compound, system, theory, remark, ¹⁷O quadrupolar coupling constant C_Q [MHz]
amorphous Ga-Zn-O with Ga:Zn = 5:1, "O atom (bonded to 4 Ga; 3.84 Å from the defect) at interstitial H (charge -1; as a hydroxyl; nearest metals Zn at 2.3 Å, Ga at 2.3 Å, Ga at 2.4 Å, Ga at 2.7 Å and Ga at 3.0 Å)", HSE06 on r²SCAN geometries, such values missed their lab check; a learned potential made the glass; metals trap two of the electrons; includes a lasting rearrangement of the glass, 2.10